Calculated properties

According to r2SCAN meta-GGA, Fe on C's site in TaC (Fm-3m) (remark: not checked against measurements) has a heat of solution of iron (references: bulk Fe, diamond-phase carbon) of 4.42 eV. According to PBE0-D3(BJ)//ωB97X-D3(BJ), gaseous CoCp(C2Me2) (name: (2-butyne)(cyclopentadienyl)cobalt) (remark: the singlet is spin-contaminated, so the true gap may differ much; a ground state's spin is unsure) has an E(singlet) − E(triplet) of 0.24 eV. According to r2SCAN+rVV10, the reaction NH3(g) → NH2* + H* (dissociative adsorption) at two top atoms that face each other across a trough (bare Si and bare Si) on otherwise H-covered Si(110) (1.25 nm² cell) (remark: this method missed its lab check on barriers) has a ΔE‡ (from the adsorbed state) of 0.18 eV, an energy of the transition state above the separated reactants of -1.43 eV and a reverse activation barrier E_a(rev) of 1.05 eV. According to r2SCAN meta-GGA, an O vacancy with added 2 H near the interface of SiO2 on Si(001) (model 3) (a-SiO2 side of interface 1, d = 0.4 Å) (remark: one site in one model; not checked against measurements) has a binding energy (positive if bound) relative to 2 separate atoms of interstitial H 5.4 Å into the amorphous SiO2 (Fermi level at the VBM of Si) of 2.21 eV, a binding energy (positive if bound) relative to 2 separate atoms of interstitial H 5.4 Å into the amorphous SiO2 (Fermi level at mid-gap of Si) of 2.97 eV and a binding energy (positive if bound) relative to 2 separate atoms of interstitial H 5.4 Å into the amorphous SiO2 (Fermi level at the CBM of Si) of 3.73 eV. At the harmonic transition-state theory on r2SCAN+rVV10//rev-vdW-DF2 level, CH3CH2I(ads) → CH2CH2I(ads) + H(ads) on Ru(0001) at a PhEt precoverage of 1.3 nm⁻² (1.59 nm² cell, PhEt: ethylbenzene) (remark: the same calculation in rev-vdW-DF2 missed its lab check on clean surfaces' barriers; any barrier to entering the layer is left out; may be too fast, as any rise to the separated fragments isn't counted; a reactant or product has no intact minimum; further bonds break past the saddle) shows a log10 of the reactive sticking probability at 300 °C, assuming no blocking by the layer of 0.0. At the ωB97M-V/SMD//B3LYP-D4 with no outer waters level, aqueous [La(C3H2O4)(OH)(H2O)6] (distorted dodecahedral, singlet, ligand bound by 1 carboxyl O; ligand, in any protonation state: malonate) shows a HOMO energy of -9.708 eV, an E_LUMO (possibly a diffuse state) of 0.417 eV, a continuum-model energy of solvation of -367.2 kJ mol⁻¹ and a μ of 26.80 D. At the PBEsol ΔSCF on r2SCAN+rVV10 geometries level, a C atom (in C2H6N; bonded to 3 H and N; one of 2 alike) of reacted Sn(NMe2)4 (split into C6H18N3Sn (on Ni and Si) and C2H6N (on Si)) on bare NiSi(010), in the setting Pnma, whose b is the shortest axis (coverage 0.44 per nm²) (remark: not checked against measurements; the thin slab distorts; the surface is metastable, as it has a lower form; other products may be lower) shows a vacuum-referenced C 1s binding-energy shift (using the adsorbate-free surface work function) relative to C bonded to 3 H and N in gaseous Sn(NMe2)4 of -0.92 eV. According to RPBE//rev-vdW-DF2, the elementary step SiH3N(CH3)2* → SiH2N(CH3)2* + H* on CoSi(100) (Co/Si termination, PF3 precoverage 4.3 nm⁻²) (in-plane cell area 1.17 nm²) has a transition-state energy relative to the gas-phase reactant of 0.34 eV and a transition-state destabilization relative to the clean surface, both energies referenced to the gas (positive = less stable) of 1.07 eV.